Calculations on Zr2TiN2(100) in C2/m (9.2 Å slab) with r2SCAN+D3(BJ) yield a surface energy of 3.19 J/m².
Calculations on Zr2PbC MAX phase(11-20) (6.7 Å slab) with vdW-DF (remark: doubtful: it includes the strain energy of another functional's geometry) yield a surface energy of 1.76 J/m².
With r2SCAN+D3(BJ)-ATM, we obtain for RbAgInCl6(100) in C2 (13.8 Å slab) a surface energy of 0.19 J/m².
With PET-MAD-S 1.6 (machine-learned potential), we obtain for WPt5(10-10) in R32 (8.3 Å slab) a surface energy of 2.28 J/m².